Simulation summary

Within PBEsol, wurtzite MgSe (P63mc) is found to have a volume of 26.1 Å³/atom. Within HSE06, orthorhombic CaO3Zn2 (Immm) (at 15 GPa) is found to have a volume of 10.5 Å³/atom. CsICl6 (R-3) was studied in HSE06, where its volume equals 34.0 Å³/atom. Within BEEF-vdW, tetragonal Ga4HgInS8 (P-42m) is found to have a volume of 24.6 Å³/atom. Within r2SCAN+SOC, tetragonal Cl5FNa2Tc (I4mm) is found to have a volume of 22.6 Å³/atom. tetragonal CrHfN (P4/nmm) was studied in r2SCAN+rVV10, where its volume equals 11.7 Å³/atom. Within HSE06, rhombohedral Al3AsIn2P4 (R3m) (-0.8% biaxial strain in the (0001) plane) is found to have a volume of 22.7 Å³/atom. Within SevenNet-0 (machine-learned potential), scheelite-type BaWO4 (I41/a) (+2% biaxial strain in the (100) plane) is found to have a volume of 18.0 Å³/atom. tetragonal CdCu2HfSe4 (I-42m) (+1% uniaxial strain along [001]) was studied in r2SCAN, where its volume equals 24.4 Å³/atom. Within PBEsol, Zr4Pt4SnGeSi2 (Pm) (-1.2% uniaxial strain along [001]) is found to have a volume of 19.4 Å³/atom. Within r2SCAN, In5N3As2 (I4/mmm) (at 12 GPa) is found to have a volume of 15.6 Å³/atom. Within PET-OMat-S (machine-learned potential), rhombohedral As6Ga6InSb (R3m) (at 4 GPa) is found to have a volume of 24.0 Å³/atom.